Calculated properties

## Tb4N2Se3 [C2/m], at 300 K
r2SCAN meta-GGA results
50% thermal conductivity accumulation frequency: 50 cm⁻¹
90% thermal conductivity accumulation frequency: 140 cm⁻¹

## thulium oxide (Tm$_{2}$O$_{3}$) [Ia-3, cubic], temp. 300 K
r2SCAN meta-GGA results
50% thermal conductivity accumulation frequency: 48 cm⁻¹
90% thermal conductivity accumulation frequency: 119 cm⁻¹

## Sr2(CN2)F2 [P-3m1], at 600 K
r2SCAN meta-GGA results
50% thermal conductivity accumulation frequency: 76 cm⁻¹
90% thermal conductivity accumulation frequency: 164 cm⁻¹

## rhodochrosite (MnCO3) [R-3c], at 600 K
r2SCAN+U results
50% thermal conductivity accumulation frequency: 95 cm⁻¹
90% thermal conductivity accumulation frequency: 226 cm⁻¹